First-principles data

compound & symmetry & theory & bulk resistivity at room temperature [μΩ·cm] \\
\hline
cubic PtCdIn & F$\bar{4}$3m, No. 216 & PBEsol & 5.5 \\
rhombohedral Li$_{2}$PdF & R$\bar{3}$m, No. 166 & PBEsol & 5.9 \\